When As substituting for Bi in Ca4Bi2O in I4/mmm (1 in 10) is calculated with r²SCAN+SOC, the substitution energy is -0.78 eV.

When Ti$_2$Co$_3$Al(100) in Cmmm, No. 65 (thickness t = 4.1 Å) is calculated with PBEsol+DMFT, the calculated band gap is 0.00 eV.

When VSiSb in P4/nmm, No. 129 is calculated with r²SCAN+rVV10, the volume is 16.2 Å³ per atom.

We ran r²SCAN on a substitutional Ag impurity at the Mn site in τ-MnAl (1-in-16 replacement) and found that its lattice constant a is 2.724 Å, its lattice constant c is 3.681 Å, its mean distance from the doped site to its 12 nearest neighbours is 2.735 Å and its change in volume per atom is 1.828 %.

When a neutral Ti antisite on the In site in Ti$_2$Ir$_2$In in P4/mbm, No. 127 (cell size N$_{atoms}$ = 30) is calculated with HSEsol, the density of states within about 0.4 eV of the Fermi level is 0.420 states/eV per atom.

When a neutral Pd antisite on the Al site (13-fold site) in LaRuPd$_2$Al$_4$ in R$\bar{3}$m, No. 166 (32-atom simulation cell, with respect to the elemental phases) is calculated with rMS-RPBEl (remark: doubtful: it includes the strain energy of another functional's geometry), the formation energy is 1.39 eV.

We ran LDA on a neutral Br vacancy (next to 3 Ge) in a sheet of PbGe2Br6 (27-atom cell) and found that its work function is 5.07 eV.

We ran PET-OMat-S (machine-learned potential) on Ag substituting for Rh in MgFeRhPt in F-43m (1 in 8) and found that its substitution energy is 0.90 eV.

We ran GGA-PBEsol on Mn4CoPt3 in Pmmm and found that its lattice constant a is 3.249 Å, its lattice constant b is 4.119 Å, its lattice constant c is 8.215 Å, its density is 13.05 g/cm³, its mean distance to the nearest neighbour is 2.583 Å and its mean distance from Co to its 14 nearest neighbours is 2.765 Å.

When a substitutional Sn impurity at the Ge site (6-fold site) in Ta$_{10}$Ge$_7$ in P$\bar{3}$1m, No. 162 (1-in-14 replacement) is calculated with r²SCAN+SOC, the density of states within about 0.4 eV of the Fermi level is 0.450 states/eV per atom.

We ran r²SCAN on a substitutional Ti impurity at the Ta site in Ta$_2$Ru$_5$As in Pbam, No. 55 (1-in-8 replacement) and found that its substitution energy is -0.37 eV.

We ran TM on a neutral Pt antisite on the Ge site in Ti$_3$Pt$_3$Ge$_2$Si in Imm2, No. 44 (cell size N$_{atoms}$ = 36) (remark: doubtful: the moment doesn't fit the electron count, so bands are partly filled on this k-mesh) and found that its net spin moment of the cell is 1.546 μB and its largest spin moment on one atom is 0.225 μB.

When the (010) surface of Fe2P2O7 in C2/m (8.0 Å film) is calculated with PBEsol+DMFT, the largest lasting moment of a d shell in the paramagnet is 3.880 μB and the largest instantaneous moment of a d shell is 3.896 μB.

When V<sub>Ga</sub><sup>0</sup> in ordered In<sub>0.25</sub>Ga<sub>0.25</sub>Al<sub>0.5</sub>N in P-42c, tetragonal (32 atoms/cell) is calculated with r²SCAN, the calculated widest gap near the Fermi level is 1.292 eV and the calculated gap between filled and empty levels is 0.000 eV.

We ran GGA-PBEsol on Ag$_4$Sn in I4/m, No. 87 and found that its volume is 17.8 Å³ per atom.

When a nanosheet of TeAsCl in P6$_3$mc, No. 186 (2 layers thick) is calculated with r²SCAN+D3(BJ) (remark: doubtful), the ionization energy is 7.25 eV.

When Au substituting for Co in CsCl-type CoSi in Pm-3m (1 in 16) is calculated with r²SCAN+rVV10, the density of states within about 0.4 eV of the Fermi level is 0.484 states/eV per atom, the spin polarisation near the Fermi level is -58.28 %, the net spin moment of the cell is 12.77 μB and the largest spin moment on one atom is 0.994 μB.

We ran r²SCAN on a neutral vacant Al site (4-fold site) in NbCo$_2$Al$_3$ in P4/mmm, No. 123 (24-atom simulation cell, with respect to the elemental phases) (remark: doubtful) and found that its formation energy is 3.17 eV.

We ran r²SCAN on ZrNi$_2$Cu(100) in I4/mmm, No. 139 (thickness t = 3.8 Å) and found that its density of states within about 0.2 eV of the Fermi level is 1.041 states/eV per atom.

In experiments on YNbO4 (C2/c), the optical gap is 4.3 eV (luminescence excitation spectrum). We ran HSE06 on fergusonite YNbO$_4$ and found that its calculated widest gap near the Fermi level is 5.138 eV and its calculated gap between filled and empty levels is 5.138 eV.

When a neutral Cu interstitial in KScTl2I6 in R3 (30-atom cell) is calculated with LC-ωPBE, the calculated gap between filled and empty levels is 4.882 eV, the net spin moment of the cell is 1 μB and the largest spin moment on one atom is 0.806 μB.

We ran WC on AuCu$_2$(110) in I4/mmm, No. 139 (thickness t = 6.5 Å) (remark: doubtful: it includes the strain energy of another functional's geometry) and found that its surface energy is 1.59 J/m².

We ran HSE06 on Na4MgZnCl4Br4 in Immm and found that its formation energy is -1.69 eV per atom.

We ran r²SCAN+rVV10 on Ti$_4$MnRh$_3$(110) in P4/mmm, No. 123 (thickness t = 10.5 Å) and found that its surface energy is 2.50 J/m².

We ran GGA-PBEsol on a slab model of the (001) surface of SrMg$_2$Ag (thickness of about 13 Å, with substitution of the outermost Mg by Zn) and found that its mean distance to the nearest neighbour is 2.841 Å, its height between the outermost atoms is 10.47 Å and its distance from a replaced site to the nearest atom of the rest of the film is 2.623 Å.

When Co$_2$Ni$_2$InSb in P$\bar{6}$m2, No. 187 is calculated with GGA-PBEsol (remark: not the ground state), the lattice constant a is 4.240 Å, the lattice constant c is 5.152 Å, the density is 9.768 g/cm³, the mean distance to the nearest neighbour is 2.480 Å and the shortest distance between two atoms is 2.448 Å.

We ran r²SCAN+rVV10 on TiNi$_4$Al$_5$(110) in P4/mmm, No. 123 (thickness t = 4.0 Å) and found that its magnetic moment is 0.06 μB per atom.

We ran r²SCAN on a substitutional As impurity at the Si site (next to 5 Ni, 2 Pd and 2 Pt) in PtPd$_2$Ni$_5$Si$_4$ in Pm, No. 6 (1-in-8 replacement) and found that its lattice constant a is 6.115 Å, its lattice constant b is 3.485 Å, its lattice constant c is 7.008 Å, its mean distance from the doped site to its 9 nearest neighbours is 2.502 Å and its change in volume per atom is 1.573 %.

We ran mBEEF on Y$_2$Cu$_2$Te in P$\bar{6}$m2, No. 187 and found that its density of states within about 0.4 eV of the Fermi level is 0.622 states/eV per atom.

When a neutral vacant H site in Ba$_8$Sb$_4$OH$_2$ in I4/mmm, No. 139 (cell size N$_{atoms}$ = 30) is calculated with TASK, the net spin moment of the cell is 1.022 μB and the largest spin moment on one atom is 0.036 μB.

When a substitutional Ga impurity at the Au site in RhNiAuIn in F$\bar{4}$3m, No. 216 (1-in-8 replacement) is calculated with r²SCAN, the density of states within about 0.4 eV of the Fermi level is 0.496 states/eV per atom.

We ran TPSS on a substitutional N impurity at the B site in AlB2-type TiB$_2$ in P6/mmm, No. 191 (1-in-16 replacement) and found that its density of states within about 0.4 eV of the Fermi level is 0.262 states/eV per atom.